- Al2MgO4 spinel (space group Fd-3m), Sr_Mg: r2SCAN meta-GGA Bader charge on Sr for defect charge state q = 0 1.55 e
- rhombohedral YOF, Sr_Y: r2SCAN meta-GGA (remark: this charge state isn't settled) Bader charge on Sr for defect charge state q = +3 1.67 e